compound; case; method; remark; oxygen-17 quadrupolar coupling C_Q [MHz]
amorphous InGaZnO4 of low density (5.53 g/cm³); "O atom (bonded to 1 In, 1 Ga and 1 Zn; 2.71 Å from the defect) at an O vacancy holding one H (charge +1; as H on metal; the missing O was bonded to 1 In, 1 Ga and 2 Zn; nearest metals Ga at 1.9 Å, Zn at 2.0 Å, In at 2.3 Å, Zn at 2.6 Å and Ga at 3.5 Å)"; HSE06 on r2SCAN geometries; "such values missed their lab check; a learned potential made the glass"; 6.07